DFT results

compound; space group; case; theory; remark; result
amorphous In-Ga oxide (In:Ga = 1:5); -; "O atom (bonded to 1 In and 2 Ga; 2.86 Å from the defect) at an O vacancy holding two H (charge 0; as two H on metals; the missing O was bonded to 1 In and 2 Ga; nearest metals Ga at 1.6 Å, Ga at 2.1 Å, In at 2.4 Å, Ga at 3.2 Å and Ga at 3.6 Å)"; HSE06 on r2SCAN geometries; "such values missed their lab check; a learned potential made the glass"; ¹⁷O quadrupolar coupling constant C_Q 5.46 MHz
F-terminated Si(100)-(2×1) (one F per dimer atom); -; "F atom (in F4S, which has no bond to the surface; bonded to S; F-S 1.75 Å; one of 2 alike) of reacted SF6 (split into F4S (with no bond to the surface) and 2 × F (on Si)), areal coverage of 0.85 per square nanometer"; r2SCAN+rVV10; other products may be lower; height above the topmost non-hydrogen atom of the adsorbate-free surface -0.3 Å
hafnium zirconate; Pc; Sc_Hf-Hᵢ associate, M_tot = 0 μ_B at q = 0, M_tot = 1 μ_B at q = -1; HISS; "one charge is never the lowest (negative U); the host itself traps this carrier about as well; this method missed its lab check"; "E(−1/0) - E_VBM 6.17 eV; E_CBM - E(−1/0) 0.32 eV"
elementary step MoO₂Br₂* → MoO₂Br* + Br* on NH-covered Mo(110) with 10.7 preadsorbed NH per nm²; -; surface cell area 1.12 nm²; harmonic transition-state theory on RPBE//rev-vdW-DF2; "the layer rearranges into a higher form than its reference, and a lower one may exist; may be too fast, as any rise to the separated fragments isn't counted"; "log10(kf/s⁻¹) at 200 °C 4.4; log10(kf/s⁻¹) at 300 °C 5.8; log10(kf/s⁻¹) at 400 °C 6.8; log10 of the probability of reaction per impinging gas molecule at 300 °C, provided the layer does not block it -3.8"
B4 zinc monoxide; -; P_O center, charge 0, Cs symmetry, local vibrational mode: the 2nd highest of 3, in a phonon gap; RPBE at r2SCAN's lattice; "its lab check passed, but had no case like this; may depend on the cell's size and k-points"; ν_harm 358 cm-1
Si₃H₈(a) → SiH₃SiHSiH₃(a) + H(a) on Si-terminated NbSi₂(10-12) predosed to a coverage of 9.1 Cl atoms/nm²; -; surface cell area 1.53 nm²; r2SCAN+rVV10//rev-vdW-DF2; "not checked against measurements; the surface itself rearranges; an adsorbed state may be short-lived; it may split as it lands; the layer rearranges into a lower form than its reference; the layer rearranges into a higher form than its reference, and a lower one may exist; the layer has a lower arrangement that the search missed; the search may have missed a lower arrangement of the layer; may include a further rebuilding of the surface"; reaction energy relative to isolated adsorbed species, without coadsorbate interactions 0.19 eV
a-GaZnO (Ga:Zn = 1:1); -; O atom (bonded to 1 Ga and 3 Zn at 1.85 to 2.11 Å), defect-free, melt-quenched sample 5; LAK on r2SCAN geometries; "such values missed their lab check; a learned potential made the glass"; ¹⁷O quadrupolar coupling constant C_Q 2.39 MHz
Os; P63/mmc; free-standing 1.08 nm thick (0001) film, 5 atomic layers, with 7.7 Cl atoms/nm² adsorbed in an ordered layer on the top face; DFT (r2SCAN); this method missed its lab check on elements' work functions; WF (avg. of top and bottom faces) 5.23 eV